{"compound": "potassium phthalimide (C8H4KNO2)", "space_group": "P21/c", "method": "r²SCAN+rVV10", "remark": "without LO-TO splitting", "ω_max(Γ) [cm-1]": 3180}